## C-type yttria, defect pair of a Si atom occupying an Y lattice site and an O self-interstitial (Si_Y–Oᵢ), charge +1, on the Y site with 6 O at 2.25 to 2.33 Å, atom: Si with 4 O at 1.65 to 1.75 Å, part of the defect
HSE06 ΔSCF on r2SCAN geometries results
remark: such values missed their lab check; the frozen core may make Si's shifts 10 to 20% too large
Si 2p XPS chemical shift vs. Si on the Y site (q = +1): 0.54 eV

## wurtzite gallium(III) nitride in P6₃mc, Sb atom occupying a Ga lattice site (SbGa), charge 0, atom: N with 3 Ga at 1.94 to 1.97 Å and 1 Sb at 2.09 Å, 2.1 Å from the defect
HSE06 ΔSCF on r2SCAN geometries results
remark: such values missed their lab check
N 1s XPS chemical shift relative to the defect-free host: 0.10 eV

## molybdenite (molybdenum disulphide) in P6₃/mmc, Si atom occupying a Mo lattice site (SiMo)
r2SCAN+rVV10 with HSE06 band edges results
ZPL energy for hole capture by the -2 charge state: 0.82 eV
relaxation energy for hole capture in charge state -2: 0.03 eV
emission linewidth at 300 K for hole capture by the -2 charge state: 0.09 eV

## the aqueous cleavage of the Ti-N bond of Ti(OOH)(OH)2-NHTi(OH)3 (a cluster model of titanium nitride in peroxide) by HO2⁻ (keeping its O-O bond), 3 further explicit waters, etchant at 1 mol/L, a path on which the metal first binds the new group
ωB97M-V/C-PCM//B3LYP-D4 results
remark: this method missed its lab check; the metal has fewer neighbors than in many solids, so may react far more easily than its film; the metal may hold too few waters; ωB97M-V's barriers on metals are below measured ones; forms with a further bridge, which can be much lower, were left out
Gibbs energy of activation at 25 °C taken as the largest increase from the reactants or any preceding minimum: 34.5 kJ mol⁻¹
log10 of the reaction rate per bond in 1/s from the Eyring equation at 25 °C with 1 M etchant: 6.7

## InGaZnO₄ (amorphous, low density, 5.24 g/cm³), O atom (bonded to 1 In and 3 Zn; to 2 In and 2 Zn without the defect; 2.57 Å from the defect) at an O vacancy (charge 0; the missing O was bonded to 1 Ga and 2 Zn; nearest metals Ga at 1.4 Å, Zn at 1.6 Å, Zn at 2.4 Å, Zn at 3.2 Å and In at 3.5 Å)
r2SCAN results
remark: such values missed their lab check; a learned potential made the glass; the sign means little, as η is near 1
C_Q(¹⁷O): 2.95 MHz
electric-field-gradient (EFG) asymmetry η: 0.94

## Si-terminated CaF2-type CoSi₂(100) with a single F atom adsorbed per surface supercell, simulation cell covering 113 Å² of surface
r2SCAN results
remark: the bare face reconstructs in this cell
mean Si-F nearest-neighbour distance for bonds between added atoms and the substrate: 1.62 Å

## bare Ta(110), ordered monolayer of the carboxylic acid C5H10O2 (R-COOH → RCOO* + ½ H2, R = butyl), 5.21 molecules per nm², 2 per cell
r2SCAN+rVV10 on rev-vdW-DF2 geometries results
remark: not checked against measurements; a carboxylate has bent over, and binds through its carbon too
reaction energy per molecule relative to the uncoated surface and gas-phase molecules (negative = favorable): -3.37 eV

## an antiparallel bilayer of SnSe2 sliding from AbC AcB to AbC BaC stacking, under a vertical pressure of 1 GPa, sites lettered from the bottom, anions in capitals
r2SCAN+rVV10 results
remark: not checked against measurements
lattice const. (fixed to the 1L value): 3.816 Å
change in the electrostatic potential step (top vacuum minus bottom vacuum): -50.9 mV
switchable 2D sheet polarization (half the size of the change in dipole per area normal to the plane): 0.226 pC/m
E_barrier for interlayer sliding: 30.59 meV per unit cell
lateral sliding barrier divided by the in-plane cell area: 2.426 meV Å⁻²
max. interlayer shear stress: 549 MPa

## gas-phase dissociative ionization e⁻ + TiCl(NMe2)2 → TiCl(NMe2)⁺ + NMe2 + 2 e⁻
B2GP-PLYP-D3(BJ)//ωB97X-D3(BJ) results
remark: not checked against measurements
thermochemical threshold E_th(0 K): 10.23 eV

## the reaction CH3N(C)CH2C* → CH3N(C)CHC* + H* on Ni(111)
optB88-vdW//rev-vdW-DF2 results
remark: not checked against measurements
ΔE_rxn (species adsorbed separately): 0.01 eV

## amorphous In-Ga-Zn oxide (In:Ga:Zn = 3:2:1), O atom (bonded to 1 In, 2 Ga and 1 Zn; to 1 In and 2 Ga without the defect; 2.99 Å from the defect) at an O vacancy holding one H (charge -1; as H on metal; the missing O was bonded to 2 In and 1 Zn; nearest metals In at 2.0 Å, Zn at 2.3 Å, In at 2.5 Å, Ga at 2.8 Å and Ga at 3.4 Å)
r2SCAN results
remark: such values missed their lab check; a learned potential made the glass; it may ionize in a larger cell; metals trap two of the electrons, and in HSE06 such forms are almost never as stable as charge +1
C_Q(¹⁷O): 2.40 MHz
electric-field-gradient (EFG) asymmetry η: 0.67

## aqueous conversion of [Cu(H2NSO3)(H2O)5]⁺ (octahedral, doublet, ligand bound by 1 amide N) to [Cu(H2NSO3)(H2O)4]⁺ (square pyramidal, doublet, ligand bound by 1 amide N), balanced by liquid water; ligand, in any protonation state: sulfamate
LC-ωPBE-D3(BJ)/SMD//B3LYP-D4 with no outer waters results
remark: not checked against measurements
standard ΔG at 25 °C: 0.3 kJ mol⁻¹

## the C11b MoSi2(110) / 11 atomic planes of N-terminated rock-salt TiN(111) / C11b MoSi2(110) junction, listed from the bottom up, matched at 3:7:3 surface cells, strained by up to 0.8%, each crystal's close-packed rows turned from the last one's by 19° then 19°
r2SCAN results
remark: this method missed its lab check; an idealized interface
W_adh of the upper MoSi₂ on TiN: 2.44 J/m²

## H-covered Si(001)-2×1, with one Ge atom in the nearest like top site that isn't bonded to the site, reaction H* + H* → H2(g) (recombinative desorption) at the two atoms of one dimer (Si-H and Si-H), 2.36 nm² cell
rev-vdW-DF2//r2SCAN+rVV10 results
remark: not checked against measurements
reaction energy to the separated products: 1.96 eV
ΔE(ads. products), pre-desorption reaction energy: 1.90 eV
desorption energy of the volatile product: 0.06 eV

## polar Pca2₁ Hf₀.₅Zr₀.₅O₂ containing La on 6.25% of cation sites together with compensating O-site vacancies on 1.56% of O sites, (001) film, -3% biaxial strain, Hf₁₅Zr₁₅La₂O₆₃ SQS cell, single domain, axis 1 = long axis, axis 3 ∥ P (fluorite reference)
PBEsol results
remark: not checked against measurements
stiffness coefficient C44: 84 GPa
stiffness coefficient C55: 89 GPa
stiffness coefficient C66: 129 GPa

## (101̄3)/(101̄3) symmetric tilt interface with common [12̄10] axis between two grains of hcp Zr
PBEsol results
remark: not checked against measurements; the work of separation may be too high
separation energy: 3.60 J/m²

## hafnia (HfO₂) in Pca2₁, Ru atom occupying a Hf lattice site (RuHf)
r2SCAN results
remark: the spin is unsure
m_loc(Ru), q = -1, PAW-sphere projection: 0.87 μ_B

## O on Se's site in free-standing monolayer 2H-MoSe2
r2SCAN+rVV10 results
remark: a lower bound, as the guest's own compounds aren't counted; not checked against measurements
energy of formation when neutral, molybdenum-rich, taking oxygen from O₂ gas: -2.57 eV
energy of formation when neutral, selenium-rich, taking oxygen from O₂ gas: -1.55 eV

## gas-phase reaction CoH⁻ → Co⁻ + H
ωB97M-V//ωB97X-D3(BJ) results
remark: not checked against measurements; the double hybrid and the other functionals disagree; a ground state's spin is unsure
ΔE_diss(0 K): 2.33 eV

## ZrF₄ + Si₂H₆ → Zr(SiH₃)F₃ + SiH₃F (silylation, gas phase)
transition-state theory with Eckart tunneling on PBE0-D3(BJ)//ωB97X-D3(BJ) results
remark: not checked against measurements
log10 of the bimolecular rate constant in cm³/(molecule·s) at 100 °C (high-pressure limit): -33.0
log10 of the bimolecular rate constant in cm³/(molecule·s) at 200 °C (high-pressure limit): -29.0
log10 of the bimolecular rate constant in cm³/(molecule·s) at 300 °C (high-pressure limit): -26.3
log10 of the bimolecular rate constant in cm³/(molecule·s) at 400 °C (high-pressure limit): -24.4

## gas-phase reaction BMe2(CF3) → BMe2 + CF3
CCSD(T)//PBE0-D3(BJ) results
remark: not checked against measurements
BDE at 298 K: 442.1 kJ mol⁻¹

## amorphous InGaZnO_x (In/Ga/Zn molar ratio 2/2/1), O atom (bonded to 2 In, 1 Ga and 1 Zn; 3.38 Å from the defect) at interstitial H (charge -1; as H on metal; nearest metals Ga at 1.6 Å, In at 2.7 Å, Zn at 2.8 Å, In at 3.1 Å and Ga at 3.5 Å)
r2SCAN results
remark: not checked against measurements; a learned potential made the glass; usually not the lowest form at this charge; includes a lasting rearrangement of the glass; without the cell's charged background, about 0.2 eV higher per unit of positive charge; with the core hole its sign may differ
O 1s binding energy shift in the initial-state approximation, relative to the O mean in the pristine film: 0.51 eV
initial-state oxygen 1s core-electron binding energy minus that of the same atom without the defect: -0.03 eV

## the reaction CHCHCHC(CH)CHC* → CCHCHC(CH)CHC* + H* on Ru(0001)
harmonic transition-state theory on RPBE//rev-vdW-DF2 results
log10 of the forward rate coefficient in s⁻¹ at 200 °C: 11.4
log10 of the forward rate coefficient in s⁻¹ at 300 °C: 11.8
log10 of the forward rate coefficient in s⁻¹ at 400 °C: 12.0
300 °C reverse rate constant per site at unit coverages, log10(k/s⁻¹): 8.1

## gas-phase reaction AlH2(NiPr2) → AlH3 + iPrN=CMe2
transition-state theory on ωB97M(2)//PBE0-D3(BJ) results
remark: not checked against measurements; the saddle lies below the separated products
lg(k∞/s⁻¹) at T = 200 °C: -1.5
lg(k∞/s⁻¹) at T = 300 °C: 1.1
lg(k∞/s⁻¹) at T = 400 °C: 2.9

## a single Ag adatom at a close-packed step of W(110)
transition-state theory on RPBE with r2SCAN+rVV10's prefactor results
remark: the same calculation in r2SCAN+rVV10 missed its lab check on barriers
hop frequency per pathway along the bottom of the step at 25 °C: 1e+09 s⁻¹
hop frequency per pathway along the bottom of the step at 100 °C: 4.2e+09 s⁻¹
hop frequency per pathway along the bottom of the step at 250 °C: 2.1e+10 s⁻¹
hop frequency per pathway along the bottom of the step at 400 °C: 5.2e+10 s⁻¹

## a-In-Ga-O (cation ratio In:Ga = 1:1), In atom (bonded to 5 O; 2.57 Å from the defect) at an O vacancy (charge 0; the missing O was bonded to 3 In; nearest metals In at 1.7 Å, In at 1.9 Å, In at 2.6 Å, Ga at 3.4 Å and Ga at 3.5 Å)
r2SCAN results
remark: not checked against measurements; a learned potential made the glass; with the core hole its sign may differ
In 1s binding energy shift in the initial-state approximation, relative to the In mean in the pristine film: -0.03 eV
initial-state indium 1s core-electron binding energy minus that of the same atom without the defect: 0.33 eV

## isolated slab with 2 metal-atom layers built from bulk ferroelectric Pca21 ZrO₂ in the (100) orientation, without surface passivation, polar axis along [001]
HSE06 on r2SCAN+rVV10 geometries results
remark: not checked against measurements; the film left that phase as it relaxed, and what it became depends on the search
surface excess energy per unit area relative to the parent crystal, averaged over both sides: 1.203 J/m²
energy measured from that of the bulk P21/c monoclinic structure: 1029.2 meV per cation
absolute vacuum-level difference between the two surfaces: 0.00 eV

## SiMe4 adsorbed on hydroxylated anatase TiO2(001), with 4.7 terminal OH per nm², coverage 0.78 × 10¹⁴ cm⁻², molecular state
r2SCAN+rVV10 results
remark: not checked against measurements; the real surface's reconstruction is left out
adsorption energy, defined as E(adsorbate/surface) − E(surface) − E(free adsorbate): -0.46 eV

## wurtzite AlN alloyed with In at 4.17% of the cation sites, fully relaxed, single Al₄₆In₂N₄₈ SQS, single domain
PBEsol results
remark: the same calculation in r2SCAN+rVV10 missed its lab check
piezoelectric charge coefficient (d33): 5.9 pm/V
piezoelectric charge coefficient (d31): -2.5 pm/V
piezoelectric charge coefficient (d15): -3.3 pm/V
d33,f of a substrate-clamped film along the c axis: 4.38 pm/V

## Hf₅Sn₃ in P6₃/mcm, geometry optimized at the r²SCAN level
r2SCAN with spin–orbit coupling + Boltzmann transport with a constant mean free path results
remark: the same calculation in r2SCAN missed its lab check
apparent carrier concentration from the magnitude of the mean Hall coefficient at 295 K: 2.51 ×10²² cm⁻³
Hall mobility per nanometre of carrier mean free path (T = 295 K): 0.892 cm²/Vs

## homogeneous gas reaction Ga(C₂H₅)₃ + OH → Ga(C₂H₄)(C₂H₅)₂ + H₂O (abstraction route)
ωB97X-D3(BJ) results
R_C–H (reacting bond in reactant 1): 1.10 Å
Mayer's bond order for the reacting carbon-hydrogen bond in the first-listed reactant: 0.97
first reactant's Hirshfeld charge on gallium: 0.50 e
Hirshfeld partial charge on C at the reaction center of the first reactant: -0.13 e

## a-In-Zn-O (cation ratio In:Zn = 1:3), O atom (bonded to 1 In and 3 Zn; 3.54 Å from the defect) at an O vacancy (charge +2; the missing O was bonded to 3 In and 1 Zn; nearest metals In at 2.0 Å, In at 2.2 Å, In at 2.6 Å, Zn at 2.8 Å and Zn at 2.9 Å)
HSE06 on r2SCAN geometries results
remark: such values missed their lab check; a learned potential made the glass; includes a lasting rearrangement of the glass
C_Q(¹⁷O): 2.54 MHz